Computed values

[vdW-DF2] TaSnS3Se (P3m1), Ga substituting for Sn, 1 in 4: near-Fermi-level density of states (DOS, window half-width ≈ 0.4 eV) = 0.515 states/eV per atom
[DFT-PBEsol] Ta5Ti (P2_1/m): near-Fermi-level density of states (DOS, window half-width ≈ 0.4 eV) = 1.427 states/eV per atom
[HLE17] Al4As3N (C2): near-Fermi-level density of states (DOS, window half-width ≈ 0.4 eV) = 0.109 states/eV per atom
[DFT (r2SCAN)] Cr3WMo2C6 (P3m1), neutral C vacancy (site 4 of 6), 48-atom cell: near-Fermi-level density of states (DOS, window half-width ≈ 0.4 eV) = 0.346 states/eV per atom
[mBEEF] V12CoPd3 (Fm-3): near-Fermi-level density of states (DOS, window half-width ≈ 0.4 eV) = 1.198 states/eV per atom
[r2SCAN+rVV10] RuAsO4 (I41md), neutral As vacancy, 24-atom cell: near-Fermi-level density of states (DOS, window half-width ≈ 0.4 eV) = 0.390 states/eV per atom
[DFT (r2SCAN)] AlIr2SrTa (I-4m2), point defect Al_Ir^0, 25-atom supercell: near-Fermi-level density of states (DOS, window half-width ≈ 0.4 eV) = 0.672 states/eV per atom
[MS-B86bl] BiCGeSc4 (P2_1/m): near-Fermi-level density of states (DOS, window half-width ≈ 0.4 eV) = 0.600 states/eV per atom
[hybrid DFT (HSE06)] BaIr4La8 (P-1): near-Fermi-level density of states (DOS, window half-width ≈ 0.4 eV) = 0.719 states/eV per atom
[hybrid DFT (HSE06)] BaIn2Sb (P4mm), point defect Ge_In, 1 out of 16: near-Fermi-level density of states (DOS, window half-width ≈ 0.4 eV) = 0.278 states/eV per atom
[hybrid DFT (HSE06)] YWO4 (C2/c), neutral H interstitial, 24-atom cell: near-Fermi-level density of states (DOS, window half-width ≈ 0.4 eV) = 0.180 states/eV per atom
[r2SCAN+SOC] BaCa3Pd (Pm-3m), point defect B_i^0, 40-atom supercell: near-Fermi-level density of states (DOS, window half-width ≈ 0.4 eV) = 0.842 states/eV per atom
[DFT (r2SCAN)] RuFeCoGa (F-43m), Ni substituting for Co, 1 in 8: near-Fermi-level density of states (DOS, window half-width ≈ 0.4 eV) = 0.551 states/eV per atom, spin polarization P close to the Fermi level = -15.60 %, total magnetization of the cell = 37.2 μB, maximum local spin moment = 3.036 μB
[MVS] Pt6Cu5Al (Cmmm): near-Fermi-level density of states (DOS, window half-width ≈ 0.4 eV) = 0.464 states/eV per atom
[hybrid DFT (HSE06)] GeLa2Zn (Fm-3m), point defect Vac_La^0, 32-atom supercell (remark: doubtful: the average over energy may be far from the value at the Fermi level itself, and can even change the other way): near-Fermi-level density of states (DOS, window half-width ≈ 0.4 eV) = 0.519 states/eV per atom
[DFT-PBEsol] O5Ti4 (I4/m): near-Fermi-level density of states (DOS, window half-width ≈ 0.4 eV) = 0.469 states/eV per atom
[AM05] Cu4Ge3InSr2 (P-4m2), point defect Vac_Ge^0 (4-fold site), 30-atom supercell: near-Fermi-level density of states (DOS, window half-width ≈ 0.4 eV) = 0.469 states/eV per atom
[hybrid DFT (HSE06)] C3NY8 (R-3m): near-Fermi-level density of states (DOS, window half-width ≈ 0.4 eV) = 0.498 states/eV per atom
[MS-B86bl] MgScRhIn3 (Pmma), La substituting for Sc, 1 in 4: near-Fermi-level density of states (DOS, window half-width ≈ 0.4 eV) = 0.368 states/eV per atom
[vdW-DF-C09] Te2Y (P4/nmm), point defect Te_Y^0, 24-atom supercell (remark: doubtful: the cell's symmetry or starting geometry may have kept it from a lower structure): near-Fermi-level density of states (DOS, window half-width ≈ 0.4 eV) = 0.323 states/eV per atom
[AM05] AgLi4Lu (P6/mmm): near-Fermi-level density of states (DOS, window half-width ≈ 0.4 eV) = 0.613 states/eV per atom
[DFT-PBEsol] TaZnAl2 (P4/mmm): near-Fermi-level density of states (DOS, window half-width ≈ 0.4 eV) = 0.437 states/eV per atom
[hybrid DFT (HSE06)] C15 LaPt2 (Fd-3m), point defect Au_Pt, 1 out of 16: near-Fermi-level density of states (DOS, window half-width ≈ 0.4 eV) = 0.362 states/eV per atom
[hybrid DFT (HSE06)] C2Cr3 (Cmcm), point defect Ti_Cr (site 2 of 2), 1 out of 18 (remark: doubtful: the cell isn't fully relaxed): near-Fermi-level density of states (DOS, window half-width ≈ 0.4 eV) = 0.444 states/eV per atom
[r2SCAN+D3(BJ)-ATM] Mo3N4Ti (P6_3/mmc), point defect O_N (next to 6 Mo), 1 out of 16: near-Fermi-level density of states (DOS, window half-width ≈ 0.4 eV) = 0.458 states/eV per atom
[HSEsol] AuGa4Ge3Sr2 (P-4m2), point defect Hg_Au, 1 out of 4: near-Fermi-level density of states (DOS, window half-width ≈ 0.4 eV) = 0.263 states/eV per atom
[DFT-PBEsol] RuPt4Pd (P4/mmm), neutral Pd-on-Ru antisite, 54-atom cell: near-Fermi-level density of states (DOS, window half-width ≈ 0.4 eV) = 1.328 states/eV per atom
[DFT-PBEsol] LaPd9In2 (P4/mmm), Ga substituting for In, 1 in 4: near-Fermi-level density of states (DOS, window half-width ≈ 0.4 eV) = 0.667 states/eV per atom
[DFT-PBEsol] Cr7Se8 (C2/m): near-Fermi-level density of states (DOS, window half-width ≈ 0.4 eV) = 0.609 states/eV per atom, spin polarization P close to the Fermi level = 7.32 %, maximum local spin moment = 3.072 μB
[hybrid DFT (HSE06)] AuBi2Zr6 (P31m), point defect H_i^0, 27-atom supercell: near-Fermi-level density of states (DOS, window half-width ≈ 0.4 eV) = 0.490 states/eV per atom
[r2SCAN+SOC] MoPdTa2 (P4/mmm): near-Fermi-level density of states (DOS, window half-width ≈ 0.4 eV) = 0.763 states/eV per atom
[DFT (r2SCAN)] CaPtSn (P31m), point defect As_Sn, 1 out of 9: near-Fermi-level density of states (DOS, window half-width ≈ 0.4 eV) = 0.429 states/eV per atom